Calculated properties

When an I atom (bonded to Al of the surface; one of 2 alike) of reacted SiH2I2 (split into SiH (on O), H (on Al) and 2 × I (on Al)) on bare α-Al2O3(0001) (coverage 0.73 per nm²) is calculated with r2SCAN+rVV10 (remark: other products may be lower), the I(adsorbate)-Al(surface) bond distance is 2.50 angstrom and the z coordinate relative to the highest non-hydrogen atom of the slab without adsorbate is 3.1 angstrom.